crystal; symmetry; theory; signed inversion gap at the HSE06 level (positive if normal, negative if inverted) [eV]
SrSn2Sb2As4; P-3m1; HSE06 with spin-orbit coupling; -0.79
indium tin antimonide InSn2Sb; #59; HSE06 with spin-orbit coupling; -0.36
strontium tin arsenide SrSn2As2; #166; HSE06 with spin-orbit coupling; -0.06
InSn3Sb; C2/m; HSE06 with spin-orbit coupling; -0.41